According to PBE0-D3(BJ)/SMD//B3LYP-D4, the cleavage of the Ga–Sb bond by HBr in water for the Ga(OH)₂(H₂O)-SbH₂ cluster model of GaSb (3 additional explicit water molecules, 1 M preassociated etchant, incoming ligand binds to the metal first) (remark: this method missed its lab check; the change with temperature is unreliable; the metal has fewer neighbors than in many solids, so may react far more easily than its film; the metal may hold too few waters; ωB97M-V's barriers on metals are below measured ones) has a log10 of the Eyring rate constant per bond (s⁻¹) at 80 °C and 1 M preassociated etchant of -2.1. At the LC-ωPBE-D3(BJ)/SMD//B3LYP-D4 level, acid hydrolysis of the Ge–Si bond in the SiGe cluster model GeH₃-SiH₃ by aqueous H₃O⁺ (extra explicit H2O: 3, etchant: 1 mol/L, pathway: direct, no adduct) (remark: this method missed its lab check; the change with temperature is unreliable; ωB97M-V's barriers for Ge and SiGe are far above those from measured etch rates) shows a log10 of the Eyring rate constant per bond (s⁻¹) at 80 °C and 1 M etchant of -19.5 and a log10 of the Eyring rate constant per bond (s⁻¹) at 160 °C and 1 M etchant of -15.0. At the LC-ωPBE-D3(BJ)/SMD//B3LYP-D4 level, Si-Si bond oxidation by H₂SO₅ in water (silicon cluster model SiHF₂-SiH₃) (multi-step oxidation pathway, 3 extra explicit waters, 1 mol L⁻¹ pre-associated etchant) (remark: this method missed its lab check; the change with temperature is unreliable) shows a log10 of the Eyring rate constant per bond (s⁻¹) at 80 °C and 1 M preassociated etchant of -1.0 and a log10 of the Eyring rate constant per bond (s⁻¹) at 130 °C and 1 M preassociated etchant of -0.5. According to r2SCAN-D4/SMD//B3LYP-D4, the scission of the Si-N bond of Si(NHSiH₃)(NH₂)₂-NHSiH₃ (a Si3N4 model cluster) by H₂F₃⁻ in aqueous solution (microsolvated by 3 extra waters, 1 mol/L etchant, associative route) (remark: this method missed its lab check; the change with temperature is unreliable; probably overstates the barrier, as another protonated group would leave first; ωB97M-V's Si-N barriers are far below those from measured etch rates) has a log10 of the Eyring rate constant per bond (s⁻¹) at 80 °C and 1 M etchant of 6.2. At the ωB97M-V/C-PCM//B3LYP-D4 level, the Ti-O bond-breaking reaction in aqueous etching of Ti silicate by the F⁻ ion (cluster model Ti(OSiH₃)₂(OH)-OSiH₃) (3 additional explicit water molecules, 1 M etchant, pathway in which the metal first binds the incoming group) (remark: this method missed its lab check; the change with temperature is unreliable; the metal has fewer neighbors than in many solids, so may react far more easily than its film; the metal may hold too few waters; ωB97M-V's barriers on metals are below measured ones; forms with a further bridge, which can be much lower, were left out) shows a log10 of the Eyring rate constant per bond (s⁻¹) at 80 °C and 1 M etchant of 4.3. At the ωB97M-V/C-PCM//B3LYP-D4 level, the wet-etch step in which aqueous HF₂⁻ breaks the Si-H bond of the silicon model cluster Si(SiH₃)₃-H (associative path, 1 extra explicit water, 1 M etchant) (remark: this method missed its lab check; the change with temperature is unreliable; rough, as its top isn't a saddle; with so few waters the barrier may be far off) shows a log10 of the Eyring rate constant per bond (s⁻¹) at 80 °C and 1 M etchant of -2.1. At the LC-ωPBE-D3(BJ)/SMD//B3LYP-D4 level, the aqueous cleavage of the Hf-O bond of Hf(OH)3-OY(OH)2(H2O) (a cluster model of doped or mixed HfO2) by HF with H3O⁺ (3 further explicit waters, etchant at 1 mol/L, its parts already together, a path on which the metal first binds the new group) (remark: this method missed its lab check; the change with temperature is unreliable; the metal has fewer neighbors than in many solids, so may react far more easily than its film; the metal may hold too few waters; ωB97M-V's barriers on metals are below measured ones; forms with a further bridge, which can be much lower, were left out) shows a log10 of the Eyring rate constant per bond (s⁻¹) at 80 °C and 1 M preassociated etchant of 5.7. At the LC-ωPBE-D3(BJ)/SMD//B3LYP-D4 level, the aqueous cleavage of the Ti-N bond of Ti(OH)3-NHTi(OH)3 (a cluster model of the oxidised surface of a nitride of Ti) by HF2⁻ with NH4⁺ (3 additional explicit water molecules, 1 M preassociated etchant, incoming ligand binds to the metal first) (remark: this method missed its lab check; the change with temperature is unreliable; rough, as its top isn't a saddle; the metal has fewer neighbors than in many solids, so may react far more easily than its film; the metal may hold too few waters; ωB97M-V's barriers on metals are below measured ones; forms with a further bridge, which can be much lower, were left out) shows a log10 of the Eyring rate constant per bond (s⁻¹) at 80 °C and 1 M preassociated etchant of 8.5. At the LC-ωPBE-D3(BJ)/SMD//B3LYP-D4 level, the aqueous cleavage of the Zn-O bond of Zn(OH)(H₂O)₂-OGa(OH)₂(H₂O) (a cluster model of an oxide of In, Ga, Zn or Sn, such as IGZO or ITO) by oxalic acid (3 additional explicit water molecules, 1 M etchant, pathway in which the metal first binds the incoming group) (remark: this method missed its lab check; the change with temperature is unreliable; the metal has fewer neighbors than in many solids, so may react far more easily than its film; the metal may hold too few waters; ωB97M-V's barriers on metals are below measured ones; forms with a further bridge, which can be much lower, were left out) shows a log10 of the Eyring rate constant per bond (s⁻¹) at 80 °C and 1 M etchant of 8.1. According to ωB97M-V/C-PCM//B3LYP-D4, the aqueous cleavage of the Si-C bond of Si(OH)3-CH3 (a cluster model of a low-k organosilicate) by F⁻ (4 further explicit waters, etchant at 1 mol/L, associative path) (remark: this method missed its lab check; the change with temperature is unreliable) has a log10 of the Eyring rate constant per bond (s⁻¹) at 80 °C and 1 M etchant of -11.7. According to r2SCAN-D4/SMD//B3LYP-D4, aqueous-phase Si-N cleavage by HF + HCl in Si(NHSiH₃)(NH₂)₂-NH₂ (SiN cluster model) (3 additional explicit water molecules, 1 M preassociated etchant, associative pathway) (remark: this method missed its lab check; the change with temperature is unreliable; ωB97M-V's Si-N barriers are far below those from measured etch rates) has a log10 of the Eyring rate constant per bond (s⁻¹) at 80 °C and 1 M preassociated etchant of 8.3. According to LC-ωPBE-D3(BJ)/SMD//B3LYP-D4, the cleavage of the Si–O bond by HF in water for the Si(OH)₂F-OSiH₃ cluster model of SiO₂ (microsolvated by 2 extra waters, 1 mol/L etchant, associative route) (remark: this method missed its lab check; the change with temperature is unreliable) has a log10 of the Eyring rate constant per bond (s⁻¹) at 80 °C and 1 M etchant of 3.7. According to PBE0-D3(BJ)/SMD//B3LYP-D4, the aqueous cleavage of the Ge-Ge bond of GeH2-Ge on an edge of a ten-atom cage cut from germanium and capped with H, as on a (100) face (a cluster model of germanium) by HF2⁻ (extra explicit H2O: 3, etchant: 1 mol/L, pathway: direct, no adduct) (remark: this method missed its lab check; the change with temperature is unreliable; rough, as its top isn't a saddle; ωB97M-V's barriers for Ge and SiGe are far above those from measured etch rates) has a log10 of the Eyring rate constant per bond (s⁻¹) at 80 °C and 1 M etchant of -10.6. According to ωB97M-V/SMD//B3LYP-D4, the aqueous cleavage of the Al-N bond of Al(OH)2(H2O)-NHAl(OH)2(H2O) (a cluster model of AlN) by NH2OH (by its O) (3 additional explicit water molecules, 1 M etchant, pathway in which the metal first binds the incoming group) (remark: this method missed its lab check; the metal has fewer neighbors than in many solids, so may react far more easily than its film; the metal may hold too few waters; ωB97M-V's barriers on metals are below measured ones; forms with a further bridge, which can be much lower, were left out) has a log10 of the Eyring rate constant per bond (s⁻¹) at 25 °C and 1 M etchant of 2.3. At the ωB97M-V/C-PCM//B3LYP-D4 level, Si-O bond scission in Si(CH₃)₂(OH)-OSiH₃ (low-k OSG cluster model) by aqueous HF in the presence of H₃PO₄ (3 additional explicit water molecules, 1 M preassociated etchant, associative pathway) (remark: this method missed its lab check; the change with temperature is unreliable) shows a log10 of the Eyring rate constant per bond (s⁻¹) at 80 °C and 1 M preassociated etchant of -1.1 and a log10 of the Eyring rate constant per bond (s⁻¹) at 160 °C and 1 M preassociated etchant of -0.4. According to LC-ωPBE-D3(BJ)/SMD//B3LYP-D4, Ge-Ge bond cleavage by HF in the germanium cluster model GeH₂(GeH₃)-GeH₃ in water (extra explicit H2O: 2, etchant: 1 mol/L, pathway: direct, no adduct) (remark: this method missed its lab check; the change with temperature is unreliable; ωB97M-V's barriers for Ge and SiGe are far above those from measured etch rates) has a log10 of the Eyring rate constant per bond (s⁻¹) at 80 °C and 1 M etchant of -15.7.